Calculated properties

La5Ag2In (I4/mcm, No. 140) by mTASK => density of states N(E) averaged over approximately E_F ± 0.4 eV 0.951 states/eV per atom
Sr2TiRuO6 (Fm-3m, No. 225), neutral Ti(Sr), 40-atom cell by hybrid DFT (HSE06) => density of states N(E) averaged over approximately E_F ± 0.4 eV 0.042 states/eV per atom, DOS spin polarization near E_F -96.05 %, total spin moment m_s of the cell 6 μB, largest local magnetic moment (spin contribution) 1.297 μB
Rh2Pt9Au (P4/mmm, No. 123) by DFT (LDA) => density of states N(E) averaged over approximately E_F ± 0.4 eV 1.539 states/eV per atom
Sc2C (P-3m1) by v2-sregTM => density of states N(E) averaged over approximately E_F ± 0.4 eV 0.792 states/eV per atom
MgPt5P (P4/mmm, No. 123), Sb(P), 1 in 4 by r²SCAN+SOC => density of states N(E) averaged over approximately E_F ± 0.4 eV 0.424 states/eV per atom
Ba3YHf2O9 (P-3m1, No. 164), K(Ba) (site 1 of 2), 11.1% K by DFT (PBEsol) => density of states N(E) averaged over approximately E_F ± 0.4 eV 0.738 states/eV per atom
ordered Hf0.5Zr2.5Ru2 (P4/mmm, No. 123), Pt(Ru) (site 1 of 2), 25% Pt by DFT (PBEsol) => density of states N(E) averaged over approximately E_F ± 0.4 eV 0.704 states/eV per atom
AuCu3 (P63/mmc, No. 194), neutral V(Cu), 24-atom cell by DFT (r2SCAN) => density of states N(E) averaged over approximately E_F ± 0.4 eV 0.299 states/eV per atom
Ba2YbBiO6 (R-3, No. 148) by DFT (r2SCAN) (remark: doubtful) => density of states N(E) averaged over approximately E_F ± 0.4 eV 1.175 states/eV per atom
TiPt4Pd3Si8 (Pm, No. 6), neutral Si(Pt) (site 4 of 4), 32-atom cell by hybrid DFT (HSE06) => density of states N(E) averaged over approximately E_F ± 0.4 eV 0.273 states/eV per atom
TiSn2PtS8 (P2/m), neutral S vacancy (next to 2 Sn and 1 Ti), 24-atom cell by DFT (r2SCAN) => density of states N(E) averaged over approximately E_F ± 0.4 eV 0.132 states/eV per atom
VMoC (Pca21), S substituting for C, 1 in 8 by DFT (r2SCAN) => density of states N(E) averaged over approximately E_F ± 0.4 eV 0.595 states/eV per atom
MgZr3 (Pmmn, No. 59), neutral Mg(Zr) (site 2 of 2), 32-atom cell by DFT (PBEsol) => density of states N(E) averaged over approximately E_F ± 0.4 eV 1.068 states/eV per atom
2H-TaS2 (P63/mmc, No. 194) by HSE06+D3(BJ) (remark: doubtful: the cell's symmetry or starting geometry may have kept it from a lower structure) => density of states N(E) averaged over approximately E_F ± 0.4 eV 0.535 states/eV per atom
TiMoS2Se2 (P3m1, No. 156) by HSE12 => density of states N(E) averaged over approximately E_F ± 0.4 eV 0.098 states/eV per atom
AgCu2SnSe4 (I-42m, No. 121), neutral Sn(Se), 32-atom cell by r²SCAN+rVV10 => density of states N(E) averaged over approximately E_F ± 0.4 eV 0.375 states/eV per atom